Computed values

[r²SCAN-L] Al3N2P (#156), +1.5% shear strain between [0001] and [11-20]: N(E) within ~0.4 eV of EF = 0.036 states/eV per atom, total energy per atom referenced to zero strain = 0.582 meV/atom, τ = 0.978 GPa
[HSE06] GaAl2As3 (C222): computed energy gap = 2.11 eV